DFT results

Formula & Symmetry & Method & Result \\
\hline
triclinic FeSi4P4 & No. 1 & DFT (r2SCAN) & mean Bader basin volume (Fe) 11.9 Å³; mean Bader basin volume (Si) 10.5 Å³; mean Bader basin volume (P) 22.3 Å³ \\
triclinic Na4Ge2S5 & No. 2 & DFT (r2SCAN) & mean Bader basin volume (Na) 9.7 Å³; mean Bader basin volume (Ge) 14.8 Å³; mean Bader basin volume (S) 35.1 Å³ \\
Hf3Fe4P4 & Immm & DFT (r2SCAN) & mean Bader basin volume (Hf) 12.7 Å³; mean Bader basin volume (Fe) 11.2 Å³; mean Bader basin volume (P) 17.3 Å³ \\
rhombohedral Cu2AuIn4 & No. 166 & DFT (r2SCAN) & mean Bader basin volume (Cu) 15.9 Å³; mean Bader basin volume (Au) 25.2 Å³; mean Bader basin volume (In) 21.8 Å³ \\
monoclinic Rb3Nd2TbO6 & No. 12 & DFT (r2SCAN) & mean Bader basin volume (Rb) 24.1 Å³; mean Bader basin volume (Nd) 17.3 Å³; mean Bader basin volume (Tb) 14.6 Å³; mean Bader basin volume (O) 16.5 Å³ \\
monoclinic Mg12In5Bi2 & No. 12 & DFT (r2SCAN) & mean Bader basin volume (Mg) 10.9 Å³; mean Bader basin volume (In) 46.1 Å³; mean Bader basin volume (Bi) 51.0 Å³ \\
orthorhombic Ag3TeS4 & No. 31 & r2SCAN+rVV10 & mean Bader basin volume (Ag) 21.3 Å³; mean Bader basin volume (Te) 23.5 Å³; mean Bader basin volume (S) 25.0 Å³ \\
monoclinic LiSi2BO6 & No. 4 & DFT (r2SCAN) & mean Bader basin volume (Li) 3.4 Å³; mean Bader basin volume (Si) 2.7 Å³; mean Bader basin volume (B) 1.1 Å³; mean Bader basin volume (O) 16.6 Å³ \\
monoclinic La8CoAl2 & No. 12 & DFT (r2SCAN) & mean Bader basin volume (La) 29.1 Å³; mean Bader basin volume (Co) 25.4 Å³; mean Bader basin volume (Al) 35.7 Å³ \\
trigonal KTlSnF6 & No. 163 & DFT (r2SCAN) & mean Bader basin volume (K) 21.0 Å³; mean Bader basin volume (Tl) 33.5 Å³; mean Bader basin volume (Sn) 9.4 Å³; mean Bader basin volume (F) 17.8 Å³ \\
monoclinic Cs2KYBr6 & No. 14 & r2SCAN+rVV10 & mean Bader basin volume (Cs) 40.8 Å³; mean Bader basin volume (K) 20.5 Å³; mean Bader basin volume (Y) 14.6 Å³; mean Bader basin volume (Br) 44.2 Å³ \\
CsPbVSe4 & P21/m & r2SCAN+rVV10 & mean Bader basin volume (Cs) 39.0 Å³; mean Bader basin volume (Pb) 25.2 Å³; mean Bader basin volume (V) 10.6 Å³; mean Bader basin volume (Se) 37.1 Å³ \\